DFT (LDA) gives B2AsSb (R3m) a length of lattice vector a of 3.508 Å, a lattice constant c of 17.22 Å, a calculated density of 5.925 g/cm^3, an average nearest-neighbour interatomic distance of 2.096 Å and a separation of the closest pair of atoms of 2.040 Å.